crystal  system  method  remark  result
SiH<sub>3</sub>SiHSiH<sub>3</sub> on Ni/Si-terminated NiSi(111) in the presence of preadsorbed chlorine (6.9 × 10¹⁴ atoms/cm²)  in-plane cell area 1.16 nm²  rev-vdW-DF2  -  q<sub>ads</sub> (Bader) 0.20 e; ΔWF on adsorption -0.27 eV; wavenumber of the stiffest harmonic adsorbate mode 2208 cm⁻¹
COOH adsorbed on Ru(0001) with a precoverage of 4.9 C<sub>2</sub>H<sub>5</sub> nm⁻²  in-plane cell area 1.02 nm²  rev-vdW-DF2  the layer has a lower arrangement that the search missed; the search may have missed a lower arrangement of the layer  q<sub>ads</sub> (Bader) -0.50 e; ΔWF on adsorption 0.21 eV; wavenumber of the stiffest harmonic adsorbate mode 3558 cm⁻¹
IrCp(CO)2 adsorbed on Ir(111) precovered with 1.2 (Cp) per nm²  in-plane cell area 1.61 nm²  rev-vdW-DF2  an adsorbate's ring lies on the surface, and has nearly left its metal  q<sub>ads</sub> (Bader) -0.42 e; ΔWF on adsorption 0.01 eV; wavenumber of the stiffest harmonic adsorbate mode 3076 cm⁻¹
CH<sub>3</sub>CCCCH<sub>2</sub> on Al/Rh-terminated RhAl(110) at an initial Al adatom coverage of 15.8 × 10¹⁴ cm⁻²  in-plane cell area 1.01 nm²  rev-vdW-DF2  the surface itself rearranges  q<sub>ads</sub> (Bader) -1.95 e; ΔWF on adsorption 0.09 eV; wavenumber of the stiffest harmonic adsorbate mode 3001 cm⁻¹
atomic W adsorbed on Si-terminated tetragonal WSi2(112) precovered with 4.8 I per nm²  1.24 nm² cell  rev-vdW-DF2  -  q<sub>ads</sub> (Bader) 0.27 e; ΔWF on adsorption -0.18 eV; wavenumber of the stiffest harmonic adsorbate mode 176 cm⁻¹
AlI3 adsorbed on Al-terminated γ-TiAl(110) precovered with 17.5 F per nm²  1.37 nm² cell  rev-vdW-DF2  the surface itself rearranges; the layer rearranges into a higher form than its reference, and a lower one may exist; it may split as it lands; the layer has a lower arrangement that the search missed; the search may have missed a lower arrangement of the layer; may include a further rebuilding of the surface  q<sub>ads</sub> (Bader) 0.17 e; ΔWF on adsorption 0.10 eV; wavenumber of the stiffest harmonic adsorbate mode 421 cm⁻¹
CH<sub>3</sub>CC adsorbed on η2-CuAl(001) terminated by Al and Cu (axes b < c < a)  -  rev-vdW-DF2  -  q<sub>ads</sub> (Bader) -0.97 e; ΔΦ<sub>ads</sub> at an area of 1.23 nm² per adsorbate -0.33 eV; wavenumber of the stiffest harmonic adsorbate mode 2995 cm⁻¹
HNMe2 adsorbed on a free monolayer of MoSe2  undissociated, 0.66 molecules/nm²  r²SCAN+rVV10  -  adsorbate net charge from Bader analysis 0.03 e; E<sub>vac</sub>(after adsorption) − E<sub>vac</sub>(before adsorption) -0.35 eV